{"compound": "CdSrGeCl₆", "space_group": "P4₂nm, #102", "method": "r2SCAN+rVV10", "Cd 4d electron count per atom (filled states)": 10, "occupied Cd 4d band centre relative to the VBM [eV]": -7.34, "Ge 4s electron count per atom (filled states)": 2.0, "occupied Ge 4s band centre relative to the VBM [eV]": -5.41, "Ge 4p electron count per atom (filled states)": 1.4, "Cl 3p electron count per atom (filled states)": 5.6}
{"compound": "PdBiYSe₃", "space_group": "Cmcm, #63", "method": "r2SCAN+rVV10", "Se 4p electron count per atom (filled states)": 4.6, "barycentre of the filled part of the Se 4p band referenced to the Fermi energy [eV]": -3.20}
{"compound": "AgCm₃SnS₇", "space_group": "P6₃, #173", "method": "r2SCAN meta-GGA", "Ag 4d electron count per atom (filled states)": 9.8, "occupied Ag 4d band centre relative to the VBM [eV]": -3.69, "Cm 6d orbital occupancy per atom": 1.8, "Cm 5f orbital occupancy per atom": 7.1, "centroid of the occupied Cm 5f PDOS (VBM set to zero) [eV]": -2.68, "Sn 5s electron count per atom (filled states)": 1.2}
{"compound": "ZnNa₂B₆O₁₁", "space_group": "C2/c, #15", "method": "r2SCAN meta-GGA", "Zn 3d electron count per atom (filled states)": 9.9, "occupied Zn 3d band centre relative to the VBM [eV]": -3.94, "B 2p electron count per atom (filled states)": 1.1, "occupied B 2p band centre relative to the VBM [eV]": -5.05, "O 2p electron count per atom (filled states)": 5.0, "occupied O 2p band centre relative to the VBM [eV]": -3.02}
{"compound": "ZrTi2NiPd3As4", "space_group": "Pm", "method": "r2SCAN meta-GGA", "Pd 4d electron count per atom (filled states)": 9.2, "barycentre of the filled part of the Pd 4d band referenced to the Fermi energy [eV]": -3.84, "As 4s electron count per atom (filled states)": 1.6, "barycentre of the filled part of the As 4s band referenced to the Fermi energy [eV]": -12.13, "As 4p electron count per atom (filled states)": 3.8, "barycentre of the filled part of the As 4p band referenced to the Fermi energy [eV]": -4.22}
{"compound": "FePtInO6", "space_group": "P42nm", "method": "r2SCAN+U", "Fe 3d electron count per atom (filled states)": 5.6, "occupied Fe 3d band centre relative to the VBM [eV]": -5.70, "Pt 5d electron count per atom (filled states)": 7.1, "occupied Pt 5d band centre relative to the VBM [eV]": -4.78, "In 5s electron count per atom (filled states)": 0.5, "occupied In 5s band centre relative to the VBM [eV]": -5.11}
{"compound": "AuRhTeO6", "space_group": "P-31c", "method": "r2SCAN meta-GGA", "Te 5p electron count per atom (filled states)": 1.3, "occupied Te 5p band centre relative to the VBM [eV]": -6.77, "O 2p electron count per atom (filled states)": 4.9, "occupied O 2p band centre relative to the VBM [eV]": -4.21}
{"compound": "AgPtBa₂N", "space_group": "P4/mmm, #123", "method": "r2SCAN+rVV10", "N 2p electron count per atom (filled states)": 4.3, "barycentre of the filled part of the N 2p band referenced to the Fermi energy [eV]": -4.59}
{"compound": "C₁₆H₈Cl₂CuN₂O₄", "space_group": "P2₁, #4", "method": "r2SCAN+rVV10", "N 2p electron count per atom (filled states)": 3.4, "occupied N 2p band centre relative to the VBM [eV]": -5.52, "H 1s electron count per atom (filled states)": 0.6, "occupied H 1s band centre relative to the VBM [eV]": -6.42, "Cu 3d electron count per atom (filled states)": 9.2, "occupied Cu 3d band centre relative to the VBM [eV]": -2.92}
{"compound": "Co(H2PO2)Cl·H2O", "space_group": "Pbca", "method": "r2SCAN+U+rVV10", "O 2p electron count per atom (filled states)": 5.1, "occupied O 2p band centre relative to the VBM [eV]": -3.80, "Cl 3p electron count per atom (filled states)": 5.7, "occupied Cl 3p band centre relative to the VBM [eV]": -1.71}
{"compound": "YIn2Al", "space_group": "P4/mmm", "method": "r2SCAN meta-GGA", "Al 3p electron count per atom (filled states)": 1.9, "barycentre of the filled part of the Al 3p band referenced to the Fermi energy [eV]": -3.10}
{"compound": "In₃PdK₃O₈", "space_group": "R3̄m, #166", "method": "r2SCAN meta-GGA", "In 5p electron count per atom (filled states)": 0.7, "occupied In 5p band centre relative to the VBM [eV]": -2.89, "O 2p electron count per atom (filled states)": 5.0, "occupied O 2p band centre relative to the VBM [eV]": -2.06}
{"compound": "TlRbGeOSeS", "space_group": "C2/m, #12", "method": "r2SCAN+rVV10", "Se 4p electron count per atom (filled states)": 4.5, "occupied Se 4p band centre relative to the VBM [eV]": -1.82, "S 3p electron count per atom (filled states)": 4.7, "occupied S 3p band centre relative to the VBM [eV]": -2.17}
{"compound": "Y₈SiAs₃Te₄", "space_group": "R3̄m, #166", "method": "r2SCAN+rVV10", "Y 4d electron count per atom (filled states)": 2.1, "Si 3p electron count per atom (filled states)": 3.3, "barycentre of the filled part of the Si 3p band referenced to the Fermi energy [eV]": -2.01, "As 4s electron count per atom (filled states)": 1.5, "barycentre of the filled part of the As 4s band referenced to the Fermi energy [eV]": -11.34, "As 4p electron count per atom (filled states)": 4.0}
{"compound": "In3Ga13", "space_group": "Pmm2", "method": "r2SCAN meta-GGA", "Ga 4p electron count per atom (filled states)": 1.9, "barycentre of the filled part of the Ga 4p band referenced to the Fermi energy [eV]": -3.96}
{"compound": "Sc₂BrCl₂", "space_group": "C2/m, #12", "method": "r2SCAN+rVV10", "Sc 3d electron count per atom (filled states)": 1.7, "occupied Sc 3d band centre relative to the VBM [eV]": -2.20, "Br 4p electron count per atom (filled states)": 5.3, "occupied Br 4p band centre relative to the VBM [eV]": -4.99, "Cl 3p electron count per atom (filled states)": 5.5, "occupied Cl 3p band centre relative to the VBM [eV]": -5.35}
{"compound": "RuAlF₆", "space_group": "R3̄, #148", "method": "r2SCAN meta-GGA", "Al 3p electron count per atom (filled states)": 0.5, "occupied Al 3p band centre relative to the VBM [eV]": -6.99, "Ru 4d electron count per atom (filled states)": 6.0, "occupied Ru 4d band centre relative to the VBM [eV]": -2.19, "F 2p electron count per atom (filled states)": 5.6, "occupied F 2p band centre relative to the VBM [eV]": -5.53}
{"compound": "Ag₇S₅", "space_group": "C2/m, #12", "method": "r2SCAN meta-GGA", "Ag 4d electron count per atom (filled states)": 9.7, "barycentre of the filled part of the Ag 4d band referenced to the Fermi energy [eV]": -3.84, "S 3p electron count per atom (filled states)": 4.8, "barycentre of the filled part of the S 3p band referenced to the Fermi energy [eV]": -3.24}
{"compound": "AmKHP₃O₁₀", "space_group": "P1̄, #2", "method": "r2SCAN meta-GGA", "H 1s electron count per atom (filled states)": 0.3, "occupied H 1s band centre relative to the VBM [eV]": -8.91, "P 3p electron count per atom (filled states)": 1.0, "occupied P 3p band centre relative to the VBM [eV]": -6.88, "O 2p electron count per atom (filled states)": 4.9, "occupied O 2p band centre relative to the VBM [eV]": -4.58}
{"compound": "Ca2CeTaN4", "space_group": "P2/m", "method": "r2SCAN meta-GGA", "Ce 5d electron count per atom (filled states)": 1.7, "barycentre of the filled part of the Ce 5d band referenced to the Fermi energy [eV]": -4.05, "Ce 4f electron count per atom (filled states)": 1.0, "barycentre of the filled part of the Ce 4f band referenced to the Fermi energy [eV]": -1.75, "Ta 5d electron count per atom (filled states)": 2.8, "barycentre of the filled part of the Ta 5d band referenced to the Fermi energy [eV]": -4.39}
{"compound": "Pa₂MgCeO₈", "space_group": "I4̄m2, #119", "method": "r2SCAN meta-GGA", "Pa 5f electron count per atom (filled states)": 1.5, "occupied Pa 5f band centre relative to the VBM [eV]": -1.63, "O 2p electron count per atom (filled states)": 4.7, "occupied O 2p band centre relative to the VBM [eV]": -1.97}
{"compound": "BaMg2Ge", "space_group": "P4/nmm", "method": "r2SCAN meta-GGA", "Ba 5p electron count per atom (filled states)": 6.0, "barycentre of the filled part of the Ba 5p band referenced to the Fermi energy [eV]": -14.06, "Ge 4s electron count per atom (filled states)": 1.7, "barycentre of the filled part of the Ge 4s band referenced to the Fermi energy [eV]": -8.29, "Ge 4p electron count per atom (filled states)": 4.5, "barycentre of the filled part of the Ge 4p band referenced to the Fermi energy [eV]": -2.03}
{"compound": "CrHfSi", "space_group": "P4/nmm, #129", "method": "r2SCAN meta-GGA", "Hf 5d electron count per atom (filled states)": 3.2, "barycentre of the filled part of the Hf 5d band referenced to the Fermi energy [eV]": -2.34, "Cr 3d electron count per atom (filled states)": 5.0, "barycentre of the filled part of the Cr 3d band referenced to the Fermi energy [eV]": -2.32, "Si 3p electron count per atom (filled states)": 3.1, "barycentre of the filled part of the Si 3p band referenced to the Fermi energy [eV]": -3.35}
{"compound": "Ga₂RhY₅", "space_group": "Pbam, #55", "method": "r2SCAN meta-GGA", "Y 4d electron count per atom (filled states)": 1.9, "barycentre of the filled part of the Y 4d band referenced to the Fermi energy [eV]": -1.66, "Rh 4d electron count per atom (filled states)": 8.4, "barycentre of the filled part of the Rh 4d band referenced to the Fermi energy [eV]": -2.83, "Ga 4s electron count per atom (filled states)": 1.2, "barycentre of the filled part of the Ga 4s band referenced to the Fermi energy [eV]": -6.11}